Computed values

| Crystal | Symmetry | System | Functional | Remark | Result |
|---|---|---|---|---|---|
| hexagonal WMoIr3Co3 | P-6m2 | neutral vacant Co site (VCo), simulation box of 24 atoms | HSE06 hybrid DFT | doubtful | net spin magnetisation per cell 12.75 Bohr magnetons |
| alpha-PbO2-type SnO2 | Pbcn | Ag substituting for Sn, 1 in 8 | r2SCAN meta-GGA | - | net spin magnetisation per cell 1 Bohr magnetons; largest local spin magnetic moment μ_spin 0.346 Bohr magnetons |
| tetragonal zirconium orthogermanate (ZrGeO4) | I4_1/a | Ni incorporated on the Ge sublattice (NiGe), 1 in every 4 substituted | PBEsol+SOC | - | net spin magnetisation per cell 1.995 Bohr magnetons; largest local spin magnetic moment μ_spin 1.230 Bohr magnetons; largest absolute orbital contribution to an atom's magnetic moment 0.041 Bohr magnetons |
| hexagonal silver aluminium oxide (AgAlO2) | P6_3/mmc | Ru incorporated on the Ag sublattice (RuAg), 1 in every 8 substituted | DFT (PBEsol) | - | net spin magnetisation per cell 2.934 Bohr magnetons; largest local spin magnetic moment μ_spin 2.128 Bohr magnetons |
| monoclinic diarsenic tritelluride | - | Ta incorporated on the As sublattice (TaAs) (6-fold site), 1 in every 12 substituted | DFT (PBEsol) | doubtful: the moment doesn't fit the electron count, so bands are partly filled on this k-mesh | net spin magnetisation per cell 0.696 Bohr magnetons; largest local spin magnetic moment μ_spin 0.432 Bohr magnetons |
| langasite Ba3Fe3Si2NbO14 | - | Ge incorporated on the Si sublattice (GeSi), 1 in every 4 substituted | r2SCAN+rVV10 | not the ground state | net spin magnetisation per cell 30 Bohr magnetons; largest local spin magnetic moment μ_spin 3.864 Bohr magnetons |
| monoclinic ordered Cd0.2Zn0.8Te | Cm | neutral vacant Zn site (VZn) (site 4 of 4), simulation box of 30 atoms | r2SCAN+D4 | doubtful | net spin magnetisation per cell 0.419 Bohr magnetons; largest local spin magnetic moment μ_spin 0.043 Bohr magnetons |
| monoclinic tricalcium divanadate (Ca3V2O8) | C2/m | Zr incorporated on the vanadium sublattice (Zr_V), 1 in every 8 substituted | r2SCAN+D3(BJ)-ATM | - | net spin magnetisation per cell 1 Bohr magnetons; largest local spin magnetic moment μ_spin 0.676 Bohr magnetons |
| double perovskite Sr2AlTaO6 | Fm-3m | Re substituting for Ta, 1 in 4 | mTASK | - | net spin magnetisation per cell 2.01 Bohr magnetons; largest local spin magnetic moment μ_spin 1.798 Bohr magnetons |
| InGa2Al4N7 | R3m | neutral Ga vacancy (site 1 of 2), 42-atom cell | r2SCAN meta-GGA | - | net spin magnetisation per cell 3 Bohr magnetons; largest local spin magnetic moment μ_spin 0.595 Bohr magnetons |
| tetragonal Ca2CoSi2O7 | P-42_1m | Al incorporated on the Co sublattice (AlCo), 1 in every 4 substituted | DFT (PBEsol) | - | net spin magnetisation per cell 8 Bohr magnetons; largest local spin magnetic moment μ_spin 2.281 Bohr magnetons |
| monoclinic BaTiV2O8 | C2/m | neutral vacant Ba site (Va_Ba), simulation box of 48 atoms | DFT (PBEsol) | doubtful: the cell isn't fully relaxed | net spin magnetisation per cell 1.818 Bohr magnetons; largest local spin magnetic moment μ_spin 0.116 Bohr magnetons |
| monoclinic In2GaAlP4 | Pc | neutral vacant P site (VP) (next to 1 Al, 2 Ga and 1 In), simulation box of 32 atoms | DFT-LDA | doubtful | net spin magnetisation per cell 0.000 Bohr magnetons; largest local spin magnetic moment μ_spin 0.000 Bohr magnetons |
| triclinic Hf2MoO6 | P-1 | W incorporated on the Mo sublattice (WMo), 1 in every 4 substituted | r2SCAN meta-GGA | - | net spin magnetisation per cell 8.002 Bohr magnetons; largest local spin magnetic moment μ_spin 2.042 Bohr magnetons |
| monoclinic ordered Ga0.5Al0.5Cl2 | P2_1/c | S incorporated on the Cl sublattice (SCl) (site 2 of 4), 1 in every 16 substituted | rVV10 | - | net spin magnetisation per cell 1 Bohr magnetons |
| monoclinic Lu2ScAlO6 | C2/m | neutral vacant Lu site (VLu), simulation box of 40 atoms | r2SCAN meta-GGA | - | net spin magnetisation per cell 3 Bohr magnetons; largest local spin magnetic moment μ_spin 0.754 Bohr magnetons |
| monoclinic Sr2CoReO6 | P2_1/c | F incorporated on the O sublattice (FO) (site 1 of 3), 1 in every 24 substituted | r2SCAN+rVV10 | not the ground state; doubtful | net spin magnetisation per cell 9 Bohr magnetons; largest local spin magnetic moment μ_spin 2.597 Bohr magnetons |
| rhombohedral CsTlBr2 | R-3m | neutral vacant Cs site (VCs), simulation box of 28 atoms | DSH | - | net spin magnetisation per cell 1 Bohr magnetons; largest local spin magnetic moment μ_spin 0.083 Bohr magnetons |
| tetragonal Ag6SiSO8 | I4_1/amd | Hf incorporated on the Ag sublattice (HfAg) (4-fold site), 1 in every 12 substituted | DFT (PBEsol) | doubtful | net spin magnetisation per cell 0.452 Bohr magnetons; largest local spin magnetic moment μ_spin 0.026 Bohr magnetons |
| Mg3MoN4 | Pmn21 | Ga substituting for Mg (site 1 of 2), 1 in 12 | DFT (PBEsol) | - | net spin magnetisation per cell 0.991 Bohr magnetons; largest local spin magnetic moment μ_spin 0.173 Bohr magnetons |
| cubic barium silicide (BaSi2) | P4_332 | Ce incorporated on the Ba sublattice (CeBa), 1 in every 8 substituted | HSE06 hybrid DFT | doubtful | net spin magnetisation per cell 2 Bohr magnetons |
| rhombohedral Mg2Cr3GaS8 | R-3m | neutral Cr-on-Mg antisite (CrMg), simulation box of 28 atoms | DFT (PBEsol) | not the ground state | net spin magnetisation per cell 21.91 Bohr magnetons; largest local spin magnetic moment μ_spin 3.201 Bohr magnetons |
| RbLiCrO4 | P31c | F substituting for O (5-fold site), 12.5% F | PBEsol+SOC | - | net spin magnetisation per cell 0.999 Bohr magnetons; largest local spin magnetic moment μ_spin 0.846 Bohr magnetons; largest absolute orbital contribution to an atom's magnetic moment 0.085 Bohr magnetons |
| orthorhombic lanthanum indium oxide | Pnma | Re incorporated on the In sublattice (ReIn), dopant: Re, 25% | GAM | - | net spin magnetisation per cell 2.001 Bohr magnetons; largest local spin magnetic moment μ_spin 1.654 Bohr magnetons |